First-principles data

[r2SCAN] Te3SeO8 (C2) (remark: doubtful: the cell and its end members may not have kept one structure): mixing enthalpy with respect to P41212 TeO2 and P41212 SeO2 = 1.407 meV atom⁻¹
[PBEsol] TeSe3O8 (C2) (remark: doubtful: the cell and its end members may not have kept one structure): mixing enthalpy with respect to P41212 TeO2 and P41212 SeO2 = -6.31 meV atom⁻¹